| compound | space group | method | result |
|---|---|---|---|
| Eu1 O6 Sr1 Ti1 Zr1 | F$\bar{4}$3m | r2SCAN | average net Bader charge per Sr atom 1.63 e; average net Bader charge per Eu atom 1.68 e; average net Bader charge per Zr atom 2.61 e; average net Bader charge per Ti atom 2.34 e; average net Bader charge per O atom -1.38 e |
| Cr2 O8 Ta1 Zr1 | Cmmm | r2SCAN+U | average net Bader charge per Cr atom 2.01 e; average net Bader charge per Zr atom 2.70 e; average net Bader charge per Ta atom 3.03 e; average net Bader charge per O atom -1.22 e |